DFT results

Nb2Te3 [P21/m], neutral Te vacancy (5-fold site), 30-atom cell, Te-rich; DFT-PBEsol (remark: doubtful: it relaxed to a cell whose proportions differ from the given one's by over 8%); E_form: 3.19 eV
trigonal Pt3Zr2Se10 [P-3m1, No. 164], neutral zirconium vacancy defect, 45-site supercell, all Δμ = 0 relative to the elemental phases; vdW-DF2 (remark: doubtful: it includes the strain energy of another functional's geometry); E_form: 5.55 eV
Ba2SrAg6 [P-31m], neutral H interstitial, 27-atom cell, from the pure elements; DFT-HSE06 (remark: doubtful: it includes the strain energy of another functional's geometry); E_form: 0.06 eV
rhombohedral Al5CuNi2 [R3m, No. 160], neutral aluminum-on-nickel antisite defect (6-fold site), 32-site supercell, all Δμ = 0 relative to the elemental phases; DFT-PBEsol; E_form: 1.20 eV
monoclinic Ge8S3Se4Te [Pm, No. 6], neutral sulfur vacancy defect (site 2 of 3), 32-site supercell, all Δμ = 0 relative to the elemental phases; rVV10; E_form: 2.31 eV
Zr2MnPt9 [P4/mmm], neutral C interstitial, 24-atom cell, from the pure elements; DFT-PBEsol; E_form: 2.85 eV
SiGe [Pmm2], neutral Si vacancy (site 4 of 5), 64-atom cell, Ge-rich; TM (remark: doubtful: it includes the strain energy of another functional's geometry); E_form: 3.16 eV
Ga4Al4As7Sb [Cm], neutral Al vacancy (site 4 of 4), 32-atom cell, from the pure elements; DFT-PBEsol (remark: doubtful); E_form: 3.35 eV
cubic Al2ScLa [Fm-3m, No. 225], neutral scandium-on-aluminum antisite defect, 32-site supercell, all Δμ = 0 relative to the elemental phases; SevenNet-0 (machine-learned potential); E_form: 0.81 eV
tetragonal In12MgCa3 [P4/mmm, No. 123], neutral indium vacancy defect (site 3 of 5), 32-site supercell, all Δμ = 0 relative to the elemental phases; PET-MAD-S 1.6 (machine-learned potential); E_form: 0.69 eV
MgAs2O6 [P-31m], neutral As interstitial, 27-atom cell, from the pure elements; DFT-r2SCAN; E_form: 6.78 eV
hexagonal PdHfGe [P63mc, No. 186], neutral hafnium vacancy defect, 36-site supercell, all Δμ = 0 relative to the elemental phases; DFT-r2SCAN; E_form: 3.09 eV
tetragonal IrRu2Si3 [P4/mmm, No. 123], neutral ruthenium vacancy defect, 24-site supercell, all Δμ = 0 relative to the elemental phases; PET-MAD-S 1.6 (machine-learned potential); E_form: 1.97 eV
hexagonal Al3Ta4 [P6/mmm, No. 191], neutral nitrogen in an interstitial position, aluminum-rich, 28 atoms/cell; optB88-vdW (remark: doubtful: it includes the strain energy of another functional's geometry); E_form: -1.29 eV
tetragonal Pt9NbZr2 [P4/mmm, No. 123], neutral niobium-on-platinum antisite defect (site 2 of 4), 24-site supercell, all Δμ = 0 relative to the elemental phases; DFT-PBEsol; E_form: 1.33 eV
trigonal TiHf4S10 [P-3m1, No. 164], neutral hafnium vacancy defect (site 1 of 2), 45-site supercell, all Δμ = 0 relative to the elemental phases; MACE-MPA-0+D3(BJ) (machine-learned potential); E_form: 6.91 eV
Na2UTe2O10 [C2/m], neutral Na interstitial, 30-atom cell, from the pure elements; SevenNet-0 (machine-learned potential); E_form: -2.84 eV
triclinic AlIn6As5Sb2 [P1, No. 1], neutral copper in an interstitial position, 28-site supercell, all Δμ = 0 relative to the elemental phases; DFT-HSE06 (remark: doubtful: it includes the strain energy of another functional's geometry); E_form: 1.62 eV
tetragonal Ni3Co3Mn2 [P4mm, No. 99], neutral nickel vacancy defect (next to 4 Co, 4 Mn and 4 Ni), 32-site supercell, all Δμ = 0 relative to the elemental phases; DFT-PBEsol (remark: doubtful); E_form: 1.96 eV
rhombohedral Al3InP3Sb [R3m, No. 160], neutral aluminum vacancy defect (next to 1 P and 3 Sb), 32-site supercell, all Δμ = 0 relative to the elemental phases; AM05 (remark: doubtful: it includes the strain energy of another functional's geometry); E_form: 2.05 eV
tetragonal AgAuHf [I4mm, No. 107], neutral hydrogen in an interstitial position, 27-site supercell, all Δμ = 0 relative to the elemental phases; DFT-r2SCAN; E_form: -0.02 eV
orthorhombic Ga3Co4Mn [Pmmm, No. 47], neutral gallium vacancy defect (8-fold site), 32-site supercell, all Δμ = 0 relative to the elemental phases; DFT-PBEsol; E_form: 2.37 eV
trigonal Ga3ZnY3Ge2 [P31m, No. 157], neutral yttrium vacancy defect, 27-site supercell, all Δμ = 0 relative to the elemental phases; DFT-r2SCAN; E_form: 2.41 eV
hexagonal Ni3Sc2Si [P63/mmc, No. 194], neutral nickel vacancy defect, 36-site supercell, all Δμ = 0 relative to the elemental phases; MACE-MPA-0 (machine-learned potential); E_form: 2.06 eV
TaVMn2Ir2Al2 [P-4m2], neutral Mn-on-Ta antisite, 32-atom cell, from the pure elements; PET-OMat-S (machine-learned potential); E_form: 0.81 eV
monoclinic Tl2CO3 [C2/m, No. 12], neutral oxygen vacancy defect (site 2 of 2), 36-site supercell, all Δμ = 0 relative to the elemental phases; DFT-r2SCAN; E_form: 4.23 eV
monoclinic TiHf3S7Se [Cm, No. 8], neutral sulfur vacancy defect (site 6 of 7), 36-site supercell, all Δμ = 0 relative to the elemental phases; r2SCAN+rVV10 (remark: doubtful: it includes the strain energy of another functional's geometry); E_form: 3.46 eV
triclinic InBiTe3 [P-1, No. 2], neutral tellurium vacancy defect (next to 1 In), 30-site supercell, all Δμ = 0 relative to the elemental phases; r2SCAN+D3(BJ); E_form: 0.81 eV
Pd5Sn [Cmmm], neutral Pd vacancy (site 1 of 3), 36-atom cell, Pd-rich; PET-OMat-S (machine-learned potential); E_form: 0.76 eV
orthorhombic TaLaN2O [Pmc21, No. 26], neutral nitrogen vacancy defect (4-fold site), 40-site supercell, all Δμ = 0 relative to the elemental phases; DFT-r2SCAN; E_form: 3.18 eV
monoclinic PdVTi3Si3 [Pm, No. 6], neutral vanadium-on-palladium antisite defect, 32-site supercell, all Δμ = 0 relative to the elemental phases; DFT (LDA) (remark: doubtful: it includes the strain energy of another functional's geometry); E_form: 0.37 eV
orthorhombic SnTi2Ba3O9 [Cmm2, No. 35], neutral titanium vacancy defect, 30-site supercell, all Δμ = 0 relative to the elemental phases; DFT-HSE06 (remark: doubtful: it includes the strain energy of another functional's geometry); E_form: 16.16 eV